Computed values

| Crystal | Space group | Case | Theory | Remark | Result |
|---|---|---|---|---|---|
| monoclinic HfO2 | No. 14 | cobalt-for-hafnium substitution, charge +1, spin 1, about C1 symmetry, nucleus: O with 1 Co at 1.83 Å and 2 Hf at 2.11 to 2.16 Å, 1.83 Å from the atom with the most spin | r2SCAN on HSE06 geometries | a lower, rearranged state exists; the ground state is unsure; in a test radical the isotropic part was over 25% off the all-electron value | isotropic ¹⁷O hyperfine constant A_iso -8.10 MHz; A_dip(¹⁷O) (A∥ = A_iso + 2A_dip) -10.0 MHz |
| α-quartz SiO2 | No. 154 | tin-for-silicon substitution next to a fluorine-for-oxygen substitution, charge 0, spin 1/2, about C1 symmetry, nucleus: O with 1 Si at 1.61 Å and 1 Sn at 1.96 Å, 1.96 Å from the atom with the most spin | r2SCAN on HSE06 geometries | in a test radical the isotropic part was over 25% off the all-electron value | isotropic ¹⁷O hyperfine constant A_iso -53.8 MHz; A_dip(¹⁷O) (A∥ = A_iso + 2A_dip) -19.8 MHz |
| alpha-Al2O3 | - | hydrogen interstitial next to an oxygen-site vacancy, charge 0, spin 1/2, about C1 symmetry, nucleus: O with 4 Al at 1.82 to 2.00 Å, 4.52 Å from the atom with the most spin | DFT-HSE06 | this charge is never the stable one | isotropic ¹⁷O hyperfine constant A_iso -43.2 MHz; A_dip(¹⁷O) (A∥ = A_iso + 2A_dip) -4.17 MHz; quadrupolar coupling constant χ of oxygen-17 2.10 MHz; η_Q 0.29; site spin magnetisation (Voronoi-cell integration) 0.029 electrons; N_s↑ − N_s↓ in the atom's PAW sphere 0.005 electrons |
| ZnGaInO4 | No. 10 | fluorine interstitial next to a fluorine-for-oxygen substitution, Ga and Zn ordered in rows, charge +2, spin 1, on the O site with 2 Ga and 2 Zn at a mean 1.99 Å, about C1 symmetry, nucleus: O with 1 Ga at 1.90 Å and 2 Zn at 2.00 Å, 6.61 Å from the atom with the most spin | DD-PBE0 on HSE06 geometries | the defect's images may have set the spin's place | isotropic ¹⁷O hyperfine constant A_iso -33.7 MHz; A_dip(¹⁷O) (A∥ = A_iso + 2A_dip) -36.5 MHz; quadrupolar coupling constant χ of oxygen-17 -6.43 MHz; site spin magnetisation (Voronoi-cell integration) 0.447 electrons |